DFT results

Formula & Space group & Case & Theory & Remark & Result \\
\hline
wurtzite aluminum nitride & P6$_{3}$mc & Sc–vacancy defect pair (Sc$_{Al}$–V$_{Al}$), charge -1, spin 1, about Cs symmetry, nucleus: N with 2 Al at 1.79 Å and 1 Sc at 1.96 Å, 3.29 Å from the atom with the most spin & PBEsol on HSE06 geometries & - & isotropic hyperfine parameter A$_{iso}$ of ¹⁴N 5.05 MHz; ¹⁴N anisotropic hyperfine constant b (A∥ = a + 2b) 4.78 MHz; e²Qq/h (¹⁴N) -1.76 MHz; ∫(ρ↑ − ρ↓) dV over the atom's Voronoi cell 0.222 electrons \\
wurtzite gallium nitride & P6$_{3}$mc & Li–P defect pair (Li$_{Ga}$–P$_{N}$), charge +1, spin 1/2, about C1 symmetry, nucleus: N with 1 P at 1.75 Å, 2 Ga at 1.99 to 2.00 Å and 1 Li at 2.00 Å, 1.75 Å from the atom with the most spin & PBEsol on HSE06 geometries & this charge is never the stable one & isotropic hyperfine parameter A$_{iso}$ of ¹⁴N 0.62 MHz; ¹⁴N anisotropic hyperfine constant b (A∥ = a + 2b) 2.76 MHz; e²Qq/h (¹⁴N) 2.73 MHz; ∫(ρ↑ − ρ↓) dV over the atom's Voronoi cell 0.053 electrons \\
c-boron nitride & - & Si–Si defect pair (Si$_{B}$–Si$_{B}$), charge +1, spin 1/2, about C2v symmetry, nucleus: N with 4 B at 1.57 to 1.59 Å, 2.98 Å from the atom with the most spin, mean of 2 alike & DD-PBE0 on HSE06 geometries & - & isotropic hyperfine parameter A$_{iso}$ of ¹⁴N 9.54 MHz; ¹⁴N anisotropic hyperfine constant b (A∥ = a + 2b) 0.21 MHz; e²Qq/h (¹⁴N) 0.32 MHz; ∫(ρ↑ − ρ↓) dV over the atom's Voronoi cell 0.003 electrons \\
beta-silicon nitride & - & Ag in an interstitial position (Ag$_{i}$), charge 0, spin 1/2, about C3h symmetry, nucleus: N with 3 Si at 1.73 to 1.74 Å, 5.98 Å from the atom with the most spin, mean of 6 alike & DD-PBE0 on HSE06 geometries & - & isotropic hyperfine parameter A$_{iso}$ of ¹⁴N 1.14 MHz; ¹⁴N anisotropic hyperfine constant b (A∥ = a + 2b) 0.07 MHz; e²Qq/h (¹⁴N) -2.37 MHz; ∫(ρ↑ − ρ↓) dV over the atom's Voronoi cell 0.002 electrons \\
sinoite (disilicon dinitride oxide) & - & B–N defect pair (B$_{Si}$–N$_{O}$), charge 0, spin 1, about C1 symmetry, nucleus: N with 1 B at 1.55 Å and 2 Si at 1.72 to 1.73 Å, 2.53 Å from the atom with the most spin & HSE06 & - & isotropic hyperfine parameter A$_{iso}$ of ¹⁴N 2.36 MHz; ¹⁴N anisotropic hyperfine constant b (A∥ = a + 2b) 1.79 MHz; e²Qq/h (¹⁴N) -2.15 MHz; EFG asymmetry parameter η 0.39; ∫(ρ↑ − ρ↓) dV over the atom's Voronoi cell 0.059 electrons; s-projected spin magnetization within the atom's PAW sphere 0.003 electrons \\
monoclinic HfO2 & P21/c & N on O's site next to Sc on Hf's site, charge +1, spin 1/2, on the O site with 3 Hf at a mean 2.08 Å, about C1 symmetry, nucleus: N with 1 O at 1.39 Å, 1 Sc at 2.13 Å and 1 Hf at 2.22 Å, part of the defect and with the most spin & DD-PBE0 on HSE06 geometries & - & isotropic hyperfine parameter A$_{iso}$ of ¹⁴N 31.5 MHz; ¹⁴N anisotropic hyperfine constant b (A∥ = a + 2b) 40.2 MHz; e²Qq/h (¹⁴N) -7.31 MHz; ∫(ρ↑ − ρ↓) dV over the atom's Voronoi cell 0.786 electrons \\
monoclinic zirconia & P2$_{1}$/c & N–N defect pair (N$_{O}$–N$_{O}$), charge +3, spin 1/2, on the O site with 3 Zr at a mean 2.09 Å and the O site with 3 Zr at a mean 2.09 Å, about C1 symmetry, nucleus: N with 1 N at 1.18 Å and 3 Zr at 2.36 to 2.86 Å, part of the defect and with the most spin, mean of 2 alike & DD-PBE0 on HSE06 geometries & - & isotropic hyperfine parameter A$_{iso}$ of ¹⁴N 5.13 MHz; ¹⁴N anisotropic hyperfine constant b (A∥ = a + 2b) 21.0 MHz; e²Qq/h (¹⁴N) 4.11 MHz; ∫(ρ↑ − ρ↓) dV over the atom's Voronoi cell 0.386 electrons \\
cubic yttrium oxide & Ia-3 & N–vacancy defect pair (N$_{O}$–V$_{Y}$), charge +1, spin 1/2, on the Y site with 6 O at a mean 2.28 Å, about C1 symmetry, nucleus: N with 2 O at 1.36 Å and 2 Y at 2.87 to 2.94 Å, part of the defect and with the most spin & PBEsol on HSE06 geometries & - & isotropic hyperfine parameter A$_{iso}$ of ¹⁴N 26.4 MHz; ¹⁴N anisotropic hyperfine constant b (A∥ = a + 2b) 34.0 MHz; e²Qq/h (¹⁴N) 4.82 MHz; ∫(ρ↑ − ρ↓) dV over the atom's Voronoi cell 0.582 electrons \\